HSE06+D3 predicts that BiCu2SbS4 in Pmn21, orthorhombic has a strongest Raman line above 50 cm⁻¹ in HSE06 of 355 cm⁻¹, a scattering efficiency of the strongest Raman line above 50 cm⁻¹ in HSE06 of 14128.5 10⁻⁹ per cm and steradian, a scattering efficiency of all the Raman lines above 50 cm⁻¹, longitudinal ones aside, in HSE06 of 37993.3 10⁻⁹ per cm and steradian, a share of the strongest Raman line in the spectrum's area, in HSE06 of 37 % and a highest vibration at Γ, without the longitudinal shift, in HSE06 of 364 cm⁻¹.